compound & system & functional & remark & log10 of the uptake rate on Mo(110) over that on Si3N4 (150 °C) & log10 of the uptake rate on Mo(110) over that on Si3N4 (250 °C) & log10 of the uptake rate on Mo(110) over that on Si3N4 (350 °C) \\
\hline
pristine Mo(110) compared with an amorphous Si$_3$N$_4$ surface carrying 4.3 NH$_2$ and 4.3 NH groups per nm² & initial uptake of Mo(CO)6 after the inhibitor benzenethiol (100 Pa; a layer with a one-molecule gap in each cell wherever it stays), precursor partial pressure 10 Pa & transition-state theory on rev-vdW-DF2//r²SCAN+rVV10 (no better than guessing on published processes) & this method missed its lab check on sticking probabilities; first steps on ideal surfaces, not a film's selectivity; one patch of a glass that a learned potential made; the slab has a lower form; this approach missed its lab check on selectivity; uptake on Mo(110) may be too high & 13.2 & 11.5 & 10.3 \\